First-principles data

Bi$_2$YLa (space group No. 166) was studied in HSE12, where its lowest zone-center optical phonon frequency (negative if imaginary) equals 84.45 cm⁻¹.